DFT results

Q: What does rev-vdW-DF2 give for SiH2 on Ni-terminated delta-Ni2Si(100) (axes b < a < c) (remark: this method missed its lab check)?
A: The formation energy relative to SiH4(g) and H2(g) is -1.23 eV.

Task: estimate the a mean-field microkinetic model on optB88-vdW//rev-vdW-DF2 (worse than guessing on published processes) result for thermal ALD of TiSi2 on Si-terminated C49-TiSi2(021) (axes a < c < b) from TiBr4, then Si3H8 (doses: 10 Pa for 2 s then 100 Pa for 10 s, with 5 s purges) (remark: this model missed its lab check; some by-products' volatility is assumed; no growth of TiSi2; that may be false, as this functional puts deposition too far uphill).
Answer: net GPC (Si, 200 °C) 0.034 atoms/nm² and net GPC (Ti, 200 °C) 0.017 atoms/nm²

Task: estimate the r²SCAN+rVV10 result for HfO2 (polar orthorhombic Pca2₁) doped with Ca on 3.12% of the cation sublattice and charge-balanced by vacancies on 1.56% of O sites (biaxially strained (0%) (001) film, single Hf31CaO63 SQS, coherent polarization reversal, O-crossing path through Pbcm (cation planes traversed)) (remark: not checked against measurements).
Answer: ferroelectric switching barrier 167.9 meV per formula unit, ΔE between final and initial polarization states, E_final − E_initial, with dopants kept on their original sites -0.1 meV per formula unit and switched charge density along c divided by two (P_s) 66.5 μC cm⁻²

Task: estimate the ωB97M-V//ωB97X-D3(BJ) result for the gas-phase dissociation MgMe(NH2)⁻ → MgMe⁻ + NH2 (remark: not checked against measurements; the ion is at best metastable).
Answer: energy of dissociation at 0 K 2.80 eV

Task: estimate the r²SCAN+rVV10 result for a free-standing ZrO2 slab (parent phase: monoclinic P21/c, orientation: (111), cation layers: 5) (after adsorption of 2 H2O per 49 Å² on each of the two surfaces) (remark: the same calculation in HSE06 missed its lab check; sensitive to the arrangement of H; the k-mesh can miss a band edge).
Answer: ionisation potential from the bulk valence band maximum averaged over the two faces 6.86 eV

Q: What does r2SCAN give for the recoil ejection of SiH3 from the surface of Si(111), with one H on each top Si atom, then modified (added H: 5.2 per nm²) (whole SiH3 group kicked along the outward surface normal, 1 Si–Si bond to the surface, group's Si atom 0.55 Å below the topmost atom, 1.15 nm² cell, 0 K) (remark: on a coarse k-mesh that may miss the band edges)?
A: The calculated VBM–CBM gap of the slab before the recoil kick is 1.56 eV.

Task: estimate the DD-PBE0 on r²SCAN geometries result for one additional In atom in an amorphous borosilicate network with four B atoms per 15 Si atoms (net charge +1, mean of the cells) (remark: not checked against measurements; the glass is a bond-switching model).
Answer: overall barrier to travel 10 Å from the most stable position 0.79 eV

Task: estimate the a collision-limit estimate on r²SCAN-D4//PBE0-D3(BJ) result for the gas-phase reaction W(CO)5(OH2) → W(CO)5 + H2O (remark: not checked against measurements).
Answer: upper-limit estimate of log10(k_∞ / s⁻¹) at T = 200 °C 6.6, upper-limit estimate of log10(k_∞ / s⁻¹) at T = 300 °C 8.3 and upper-limit estimate of log10(k_∞ / s⁻¹) at T = 400 °C 9.5

Q: What does B2GP-PLYP-D3(BJ)//ωB97X-D3(BJ) give for the unimolecular decomposition of YCl3(NH3)(g) to YCl2(NH3)(g) and Cl(g) (remark: not checked against measurements)?
A: The bond dissociation energy at 0 K is 5.71 eV.

Task: estimate the r²SCAN with HSE06 band edges result for Mn on Ga's site in ZnInGaO4 in R3m (remark: less sure for a partly filled d or f shell; the carriers may be the host's own; a charge may not be stable; the host's gap may be too narrow; this method missed its lab check).
Answer: (+/2+) double donor level above the valence band 0.39 eV and (+/2+) double donor level below the conduction band 2.63 eV

Q: What does ωB97M-V//ωB97X-D3(BJ) give for gaseous CaMe (name: methylcalcium) (remark: not checked against measurements)?
A: The IP_vert is 5.40 eV, the adiabatic ionization potential is 5.38 eV, the vertical electron affinity is 0.84 eV, the EA_adiab is 0.89 eV and the anion VDE is 0.87 eV.

Q: What does ωB97X-D3(BJ) give for the vapor-phase conversion of SiHCl3 and CH3 into SiCl3 and CH4 by an abstraction mechanism?
A: The Si–H interatomic distance for the bond that reacts in the first reactant is 1.47 angstrom, the first-reactant Mayer bond order for the Si–H bond that undergoes reaction is 0.94 and the atomic charge of Si in the first reactant from Hirshfeld population analysis is 0.35 e.

Task: estimate the r²SCAN+rVV10 result for one Sr atom on suspended single-layer 1H-MoS2 containing one Mo vacancy (remark: not checked against measurements; leaving the opening costs more).
Answer: permeation barrier across the sheet, referenced to the landing site 1.13 eV

Q: What does harmonic transition-state theory on optB88-vdW//rev-vdW-DF2 give for the dissociation of adsorbed CHCHCHCHCC into adsorbed CCHCHCHCC and H on Mo/N-terminated β-Mo2N(001) (remark: the same calculation in rev-vdW-DF2 missed its lab check on barriers)?
A: The decadic logarithm of the forward rate coefficient in s⁻¹ at 200 °C is 8.3, the decadic logarithm of the forward rate coefficient in s⁻¹ at 300 °C is 9.2, the decadic logarithm of the forward rate coefficient in s⁻¹ at 400 °C is 9.9 and the log10 of the reverse rate coefficient in s⁻¹ per surface site at 300 °C, for unit coverages of the reacting species is 5.7.

Q: What does transition-state theory on rev-vdW-DF2//r²SCAN+rVV10 give for the reaction Hf(MeCp)2Me(OMe) → Hf(MeCp)2(OMe)* + Me* (Hf(MeCp)2Me(OMe) = methoxo(methyl)bis(methylcyclopentadienyl)hafnium) at a full inhibitor layer of butylphosphonic acid (bound by BuPO3H2 → PC4H10O3* + ½ H2; 5.4 per nm²), less one molecule per cell, on clean (110) facet of W (surface cell area 1.48 nm², p = 10 Pa) (remark: not checked against measurements; from a constrained structure, not a true saddle; the inhibitors move aside, over an unknown barrier; the reference layer relaxed to a lower form; with estimated vibrations)?
A: The common logarithm of the forward reaction rate coefficient (per second, from the adsorbed state) at 250 °C is -53.7.

Task: estimate the RPBE//r²SCAN+rVV10 result for the ligand transfer F* + SiCl4 → Cl* + SiFCl3, which hands Cl to a top La atom (originally bonded to 9 F) on LaF3(0001) (1.33 nm² cell) (remark: r2SCAN+rVV10 missed its lab check on barriers; other bonds change too; this method's largest rise lies between other states).
Answer: reaction barrier with respect to the adsorbed reactant 0.27 eV, TS energy relative to separated reactants 0.99 eV, reverse reaction barrier with the products still adsorbed 1.13 eV and overall activation barrier including product desorption (maximum energy increase from any state to a subsequent one) 0.99 eV

Q: What does PBEsol (partly with r²SCAN force constants) + T-matrix and Boltzmann transport give for Pt on Ga's site in wurtzite GaN in P63mc (neutral, 3 unpaired electrons, 1e20 defects/cm³) (remark: the same calculation in r2SCAN missed its lab check; leaves out scattering by the defect's spin or reorientation)?
A: The 300 K lattice thermal conductivity k_⊥c is 89.1 W m⁻¹ K⁻¹ and the κ_ph(300 K) along c is 88.7 W m⁻¹ K⁻¹.

Task: estimate the r²SCAN+rVV10 result for the reaction Hf(OtBu)4 → Hf(OtBu)3* + OtBu* (Hf(OtBu)4 = tetrakis(tert-butoxo)hafnium) on amorphous WO3 slab with a surface OH density of 4.1 per nm², modeling the native oxide on tungsten (simulation cell cross-section 1.46 nm²) (remark: one patch of a glass that a learned potential made).
Answer: Bader partial charge on the reacting W atom in the transition-state structure 3.10 e and Bader partial charge on the reacting Hf atom in the transition-state structure 2.64 e

Q: What does LDA give for wurtzite-type GaN with antimony substituted on 25% of the cation sites (0 GPa, Ga36Sb12N48 quasirandom supercell, single configuration, one polar domain) (remark: not checked against measurements; the gap is narrow, which makes responses unsure; functionals disagree widely)?
A: The piezoelectric modulus e33 is -0.36 C m⁻².

Q: What does HSE06 give for Si on Hf's site in monoclinic HfO2 in P21/c?
A: The closest silicon–oxygen distance, charge state +4 is 1.67 angstrom, the off-center displacement of Si (charge state +4) is 0.57 angstrom, the closest silicon–oxygen distance, charge state +2 is 1.64 angstrom, the off-center displacement of Si (charge state +2) is 0.64 angstrom, the closest silicon–oxygen distance, charge state 0 is 1.64 angstrom and the off-center displacement of Si (charge state 0) is 0.53 angstrom.

Q: What does r²SCAN+rVV10 give for a top Mg atom (originally bonded to 5 Cl) carrying 1 NH2 (the surface has 1 Cl fewer) on MgCl2 surface with (10-14) orientation (1.56 nm^2 surface supercell)?
A: The atomic charge of Mg from Bader analysis is 1.73 e, the total ligand charge by Bader partitioning is -0.82 e, the outward displacement Δz of the magnesium atom is -0.04 angstrom, the smallest bond length linking the magnesium atom to the surface is 2.41 angstrom and the no. of Mg-surface bonds left is 4.

Task: estimate the PBEsol ΔSCF on r²SCAN+rVV10 geometries result for a Hf atom (bonded to 4 Cl, and to F of the surface) of intact adsorbed HfCl4 on (101) facet of SiO2 in the α-cristobalite phase capped with 4.9 F per nm² (adsorption density 0.61 nm⁻²) (remark: its lab check passed, but had no case like this; its calibration, in a metal, may not carry over; less sure for a transition metal in a compound).
Answer: Hf 4f7/2 XPS peak position on a binding-energy scale zeroed at the adsorbate-free surface's vacuum level and calibrated with one measured line 23.24 eV

Q: What does LDA + Kubo-Greenwood on PBEsol geometries give for anti-site disordering in Al3Sc in Pm-3m, cubic (degree of long-range order η = 0.00, 1 for perfect order, 0 for a random alloy, no lattice vibrations, isotropic average) (remark: not checked against measurements; the lattice partly rebuilt itself on relaxing; a cell changed shape, which a film might not allow)?
A: The residual resistivity ρ_0 is 99.1 micro-ohm cm.

Q: What does r²SCAN + Landauer transport give for the (10-14)[1-210] symmetric tilt grain boundary in hcp Ti (remark: this method missed its lab check)?
A: The resistance–area product (RA) is 2.33 fΩ m², the mean electron reflection probability is 61.1 % and the Landauer G/A is 0.2626 ×10¹⁵ S/m².

Q: What does RPBE//rev-vdW-DF2 give for surface decomposition of Ta(CH3)2* to Ta(CH2)(CH3)* + H* on the Si termination of TaSi2(10-12) (remark: the barrier may be too low, as DFT didn't follow the whole path)?
A: The activation energy (E_a) relative to the adsorbed reactant state is 0.81 eV.

Task: estimate the r²SCAN ΔSCF on r²SCAN+rVV10 geometries result for a Cl atom (in CH3Cl2Si; bonded to Si, and to Cu of the surface) of reacted SiMeCl3 (split into CH3Cl2Si (on Cu) and Cl (on Cu)) on uncovered (111) face of copper (adsorption density 1.14 nm⁻²) (remark: its lab check passed, but had no case like this; other products may be lower).
Answer: BE(Cl 2p3/2) relative to the Fermi edge with single-line experimental calibration 198.99 eV

Q: What does r2SCAN give for a W-for-Ga substitution in β-Ga2O3 (6-fold O-coordinated Ga site, mean distance 2.00 Å, total magnetic moment 2 μB for q = +1 and 3 μB for q = 0) (remark: one charge would lose its carrier to a band)?
A: The total mass-weighted distortion ΔQ (+1/0) is 1.46 amu^½ Å and the ΔR_max between charge states +1 and 0 is 0.10 angstrom.

Q: What does r²SCAN+rVV10 give for the 8-formula-unit SrTiO3 perovskite supercell with 3 La substituted for Sr and 3 Al for Ti (SG P1, 1 SQS cell, unstressed, pc axes a ≤ b ≤ c) (remark: this method missed its lab check; omits the quantum motion that keeps real SrTiO3 non-polar)?
A: The frequency of the a-polarised soft phonon is 103 cm⁻¹, the frequency of the b-polarised soft phonon is 112 cm⁻¹, the soft TO mode frequency for E ∥ c is 170 cm⁻¹, the soft-mode dielectric strength normalised to the sum over all polar phonons (E ∥ a) is 0.16, the soft-mode fraction of the ionic dielectric tensor component ε_ion,bb is 0.32 and the ratio of the soft-mode dielectric strength to the ionic permittivity along c is 0.29.

Q: What does CCSD(T)//ωB97X-D3(BJ) give for the unimolecular decomposition of WSCl(g) to WS(g) and Cl(g) (remark: not checked against measurements; a ground state's spin is unsure)?
A: The bond dissociation energy at 0 K is 4.57 eV.

Task: estimate the r²SCAN ΔSCF result for a H interstitial defect in 2H-WS2 (2H polytype, at the measured lattice, charge +1, atom: W with 1 H at 1.85 Å and 6 S at 2.39 to 2.44 Å, 1.9 Å from the defect) (remark: such values missed their lab check, which had only other elements).
Answer: ΔBE(W 4f) vs. defect-free bulk 0.83 eV, initial-state term of ΔE_B(W 4f) (defective minus perfect crystal) 0.81 eV and final-state contribution to the W 4f core-level shift relative to the perfect crystal 0.02 eV

Task: estimate the DD-RSH-CAM result for P on N's site in alpha-Si3N4 in P31c (on the 6c site with 3 Si neighbours at a mean 1.73 Å) (remark: a charge may not be stable; a further charge may be stable; the carriers may be the host's own).
Answer: q_max (stable charge states) 4 e and lower end of the stable charge-state range -4 e

Task: estimate the PBEsol (partly with r²SCAN force constants) + T-matrix and Boltzmann transport result for a F interstitial defect in zincblende GaP (net charge -1 per defect, number density 1 x 10^20/cm^3, scattering by free charge carriers excluded) (remark: the same calculation in r2SCAN missed its lab check on dopants that give free carriers; the defect's scattering is probably a little low).
Answer: relative lowering of the 300 K lattice thermal conductivity 51 % and 1/κ_defective − 1/κ_pristine at room temperature 11 m K/kW